Calculated properties

compound, symmetry, system, functional, density of states within about 0.2 eV of the Fermi energy [states/eV per atom]
RhSi (rhodium monosilicide), "P2_1/c, monoclinic", "(010) slab, 9.2 Å film", PW91, 0.311